BaSrCdPBi (Cmc21), (100) surface, 9.2 Å film; rMS-RPBEl (remark: doubtful: it includes the strain energy of another functional's geometry); surface energy 0.54 J/m2